{"formula": "monoclinic Y₃Ga₃In₂N₈ (yttrium gallium indium nitride)", "sg": "P2/m, No. 10", "xc": "HSE06 hybrid DFT", "mass per unit volume [g/cm³]": 6.782, "mean NN distance [Å]": 2.132, "unit-cell edge length a [Å]": 5.614, "b [Å]": 3.291, "lattice parameter c [Å]": 10.98, "conventional unit-cell parameter β [deg]": 99.39}
{"formula": "tetragonal NaCu₂VTe₄ (sodium copper vanadium telluride)", "sg": "P-42m, No. 111", "xc": "HSE06 hybrid DFT", "mass per unit volume [g/cm³]": 4.388, "mean NN distance [Å]": 2.607, "unit-cell edge length a [Å]": 5.941, "lattice parameter c [Å]": 7.627, "average nearest-neighbor distance at the 3-coordinate Te site [Å]": 2.554}
{"formula": "orthorhombic NbCr₅Mo₆ intermetallic", "sg": "Immm, No. 71", "xc": "r2SCAN meta-GGA", "mass per unit volume [g/cm³]": 9.125, "mean NN distance [Å]": 2.583, "unit-cell edge length a [Å]": 4.300, "b [Å]": 6.090, "lattice parameter c [Å]": 12.91, "average nearest-neighbor distance at the 8-coordinate Cr site [Å]": 2.628}
{"formula": "Si3TeO8", "sg": "C2", "xc": "DFT (PBEsol)", "mass per unit volume [g/cm³]": 3.375, "mean NN distance [Å]": 1.647, "unit-cell edge length a [Å]": 7.681, "b [Å]": 5.977, "lattice parameter c [Å]": 7.361, "conventional unit-cell parameter β [deg]": 98.28}
{"formula": "monoclinic TlCu₇O₄ (thallium copper oxide)", "sg": "C2/m, No. 12", "xc": "r2SCAN meta-GGA", "mass per unit volume [g/cm³]": 6.798, "mean NN distance [Å]": 1.901, "unit-cell edge length a [Å]": 6.266, "b [Å]": 6.030, "lattice parameter c [Å]": 9.394, "conventional unit-cell parameter β [deg]": 101.0}
{"formula": "hexagonal CaNiPH", "sg": "P6₃mc, No. 186", "xc": "r2SCAN meta-GGA", "mass per unit volume [g/cm³]": 3.654, "mean NN distance [Å]": 1.925, "unit-cell edge length a [Å]": 3.760, "lattice parameter c [Å]": 9.708, "mean first-shell distance at the Ni site [Å]": 1.572}
{"formula": "cubic TaNb₃Co₈Al₄ intermetallic", "sg": "Pm-3m, No. 221", "xc": "DFT (PBEsol)", "mass per unit volume [g/cm³]": 8.444, "mean NN distance [Å]": 2.548, "unit-cell edge length a [Å]": 5.890, "average nearest-neighbor distance at the 8-coordinate Ta site [Å]": 2.546}
{"formula": "orthorhombic BaLaNSe", "sg": "Pca2₁, No. 29", "xc": "HSE06 hybrid DFT", "mass per unit volume [g/cm³]": 5.055, "mean NN distance [Å]": 2.623, "unit-cell edge length a [Å]": 6.897, "b [Å]": 10.73, "lattice parameter c [Å]": 6.556, "average nearest-neighbor distance at the 4-coordinate Se site [Å]": 3.233}
{"formula": "cubic Mn₄CoNi₇Al₄ intermetallic", "sg": "P-43m, No. 215", "xc": "DFT (PBEsol)", "mass per unit volume [g/cm³]": 7.138, "mean NN distance [Å]": 2.465, "unit-cell edge length a [Å]": 5.703, "average nearest-neighbor distance at the 8-coordinate Ni site [Å]": 2.470}
{"formula": "La4In2O", "sg": "I4/mmm", "xc": "r2SCAN meta-GGA", "mass per unit volume [g/cm³]": 6.276, "mean NN distance [Å]": 2.866, "unit-cell edge length a [Å]": 4.928, "lattice parameter c [Å]": 17.46, "average nearest-neighbor distance at the 9-coordinate In site [Å]": 3.468}
{"formula": "tetragonal Ba₂TiGeO₆", "sg": "P4/mmm, No. 123", "xc": "HSE06 hybrid DFT", "mass per unit volume [g/cm³]": 6.676, "mean NN distance [Å]": 2.116, "unit-cell edge length a [Å]": 5.549, "lattice parameter c [Å]": 3.968, "average nearest-neighbor distance at the 6-coordinate Ti site [Å]": 1.989}
{"formula": "rock salt CaO", "case": "+2.4% [110] uniaxial strain", "experiment": "unstrained CaO (cubic, Fm-3m): density = 3.34 g/cm³ (298 K)", "xc": "HSE06 hybrid DFT", "mass per unit volume [g/cm³]": 3.326, "mean NN distance [Å]": 2.386, "shortest Ca–neighbor distance in the first coordination shell [Å]": 2.386, "distance from calcium to the furthest atom in its first coordination sphere [Å]": 2.423, "⟨ε⊥⟩ [%]": -0.501}
{"formula": "orthorhombic CoPSiO", "sg": "Pmc2₁, No. 26", "xc": "DFT (PBEsol)", "mass per unit volume [g/cm³]": 3.877, "mean NN distance [Å]": 1.929, "unit-cell edge length a [Å]": 3.497, "b [Å]": 7.993, "lattice parameter c [Å]": 4.107, "average nearest-neighbor distance at the 5-coordinate Co site [Å]": 2.301}
{"formula": "orthorhombic TiTaO₄ (titanium tantalum oxide)", "sg": "P2₁2₁2, No. 18", "xc": "r2SCAN meta-GGA", "mass per unit volume [g/cm³]": 7.228, "mean NN distance [Å]": 1.975}
{"formula": "hcp Ni", "sg": "P63/mmc", "experiment": "a = 2.495, c = 4.048 Å (hcp, 298 K); Ni (cubic, Fm-3m): density = 8.9 g/cm³ (293 K)", "xc": "DFT (PBEsol)", "mass per unit volume [g/cm³]": 9.367, "mean NN distance [Å]": 2.446, "unit-cell edge length a [Å]": 2.446, "lattice parameter c [Å]": 4.016, "average nearest-neighbor distance at the 12-coordinate Ni site [Å]": 2.451}
{"formula": "Ga2SSe2", "sg": "P-3m1", "xc": "r2SCAN+D3(BJ)", "mass per unit volume [g/cm³]": 5.185, "mean NN distance [Å]": 2.496, "unit-cell edge length a [Å]": 3.645, "average nearest-neighbor distance at the 6-coordinate Ga site [Å]": 2.569}
{"formula": "rhombohedral Ag₃ZrF₇ (silver zirconium fluoride)", "sg": "R3m, No. 160", "xc": "r2SCAN meta-GGA", "mass per unit volume [g/cm³]": 5.877, "mean NN distance [Å]": 2.149, "unit-cell edge length a [Å]": 7.359, "lattice parameter c [Å]": 9.900, "average nearest-neighbor distance at the 7-coordinate Zr site [Å]": 2.072}
{"formula": "rhombohedral WRu₂Co intermetallic", "sg": "R-3m, No. 166", "xc": "r2SCAN meta-GGA", "mass per unit volume [g/cm³]": 13.32, "mean NN distance [Å]": 2.642, "unit-cell edge length a [Å]": 2.720, "lattice parameter c [Å]": 25.97, "average nearest-neighbor distance at the 12-coordinate Ru site [Å]": 2.697}
{"formula": "trigonal Au₄Ga₃P₃ (gold gallium phosphide)", "sg": "P3m1, No. 156", "xc": "r2SCAN meta-GGA", "mass per unit volume [g/cm³]": 9.612, "mean NN distance [Å]": 2.569, "unit-cell edge length a [Å]": 4.160, "lattice parameter c [Å]": 12.56, "mean first-shell distance at the P site [Å]": 2.899}
{"formula": "trigonal ordered Rb₀.₅Cs₂.₅As", "sg": "P3m1, No. 156", "xc": "DFT (PBEsol)", "mass per unit volume [g/cm³]": 4.075, "mean NN distance [Å]": 3.599, "unit-cell edge length a [Å]": 6.218, "lattice parameter c [Å]": 10.95, "mean first-shell distance at the Cs site [Å]": 3.937}
{"formula": "orthorhombic ZnHfO₃ (zinc hafnium oxide)", "sg": "Amm2, No. 38", "xc": "DFT (PBEsol)", "mass per unit volume [g/cm³]": 5.783, "mean NN distance [Å]": 1.952, "unit-cell edge length a [Å]": 3.255, "b [Å]": 5.702, "lattice parameter c [Å]": 9.031, "average nearest-neighbor distance at the 4-coordinate Hf site [Å]": 1.938}
{"formula": "trigonal CoNiCu₉Al intermetallic", "sg": "P3m1, No. 156", "xc": "DFT (PBEsol)", "mass per unit volume [g/cm³]": 8.655, "mean NN distance [Å]": 2.440, "unit-cell edge length a [Å]": 4.010, "lattice parameter c [Å]": 9.871, "average nearest-neighbor distance at the 14-coordinate Co site [Å]": 2.614}
{"formula": "orthorhombic Cr₅Mn intermetallic", "sg": "Cmmm, No. 65", "xc": "DFT (PBEsol)", "mass per unit volume [g/cm³]": 7.891, "mean NN distance [Å]": 2.424, "unit-cell edge length a [Å]": 3.965, "b [Å]": 11.92, "lattice parameter c [Å]": 2.805, "average nearest-neighbor distance at the 14-coordinate Mn site [Å]": 2.589}
{"formula": "tetragonal Co₅Al₄Sn intermetallic", "sg": "P4/mmm, No. 123", "xc": "DFT (PBEsol)", "mass per unit volume [g/cm³]": 7.245, "mean NN distance [Å]": 2.477, "unit-cell edge length a [Å]": 2.841, "lattice parameter c [Å]": 14.80, "average nearest-neighbor distance at the 8-coordinate Sn site [Å]": 2.655}
{"formula": "cubic Sr₂YFeO₆ (strontium yttrium iron oxide)", "sg": "Fm-3m, No. 225", "xc": "r2SCAN meta-GGA", "mass per unit volume [g/cm³]": 5.310, "mean NN distance [Å]": 2.080, "unit-cell edge length a [Å]": 8.043, "average nearest-neighbor distance at the 6-coordinate Y site [Å]": 2.175}
{"formula": "zinc blende InSb", "case": "(110) plane strained biaxially by -0.8%", "experiment": "unstrained InSb (cubic, F-43m): density = 5.78 g/cm³", "xc": "r2SCAN meta-GGA", "mass per unit volume [g/cm³]": 5.631, "mean NN distance [Å]": 2.825, "shortest Sb–neighbor distance in the first coordination shell [Å]": 2.825, "distance from antimony to the furthest atom in its first coordination sphere [Å]": 2.834, "strain perpendicular to the (110) plane [%]": 0.519}
{"formula": "orthorhombic Ta₂Se₅ (tantalum selenide)", "sg": "Pmmn, No. 59", "xc": "r2SCAN+D3(BJ)", "mass per unit volume [g/cm³]": 5.628, "mean NN distance [Å]": 2.378, "unit-cell edge length a [Å]": 4.725, "b [Å]": 15.21, "lattice parameter c [Å]": 6.216, "average nearest-neighbor distance at the 5-coordinate Ta site [Å]": 2.507}
{"formula": "Ni8AgAl3", "sg": "P-6m2", "xc": "DFT (PBEsol)", "mass per unit volume [g/cm³]": 7.819, "mean NN distance [Å]": 2.370, "unit-cell edge length a [Å]": 4.058, "lattice parameter c [Å]": 9.803, "average nearest-neighbor distance at the 11-coordinate Al site [Å]": 2.520}
{"formula": "VIn3O6", "sg": "R3", "case": "spins alternating (10-11) planes", "xc": "DFT (PBEsol)", "mass per unit volume [g/cm³]": 6.783, "mean NN distance [Å]": 2.042}
{"formula": "hexagonal Ag₂Sn₃ intermetallic", "sg": "P6₃/mmc, No. 194", "xc": "DFT (PBEsol)", "mass per unit volume [g/cm³]": 7.969, "mean NN distance [Å]": 2.822, "unit-cell edge length a [Å]": 4.525, "lattice parameter c [Å]": 13.44, "mean first-shell distance at the Sn site [Å]": 2.981}
{"formula": "TaNbTe", "sg": "P4mm", "xc": "r2SCAN+D3(BJ)", "mass per unit volume [g/cm³]": 10.42, "mean NN distance [Å]": 2.864, "unit-cell edge length a [Å]": 3.461, "lattice parameter c [Å]": 10.68, "average nearest-neighbor distance at the 5-coordinate Te site [Å]": 2.888}
{"formula": "tetragonal BaZrSe₃ (barium zirconium selenide)", "sg": "I4/mcm, No. 140", "xc": "HSE06 hybrid DFT", "mass per unit volume [g/cm³]": 5.491, "mean NN distance [Å]": 2.781, "unit-cell edge length a [Å]": 7.243, "lattice parameter c [Å]": 10.73, "average nearest-neighbor distance at the 2-coordinate Se site [Å]": 2.656}